Computed values

| Compound | Functional | Remark | Rate constant k_hop(25 °C) per path, easiest direction [s⁻¹] | Rate constant k_hop(100 °C) per path, easiest direction [s⁻¹] | Rate constant k_hop(250 °C) per path, easiest direction [s⁻¹] | Rate constant k_hop(400 °C) per path, easiest direction [s⁻¹] |
|---|---|---|---|---|---|---|
| one Mg adatom on 4H-polytype SiC(0001) with every top Si capped by one H | transition-state theory on PBEsol | the same calculation in r2SCAN+rVV10 missed its lab check on barriers; a barrier under about 0.01 eV isn't resolved; the prefactor is assumed, and may be tenfold off; only a scale, as the barrier is under 3 kT | 4.7e+12 | 6.3e+12 | 9.3e+12 | 1.2e+13 |
| N/α-Al2O3(0001) (single adatom, clean surface) | transition-state theory on HSE06//r2SCAN+rVV10 | the same calculation in r2SCAN+rVV10 missed its lab check on barriers; assumes that the spin changes freely along the path; the prefactor is assumed, and may be tenfold off | 0.030 | 28 | 75000 | 6.4e+06 |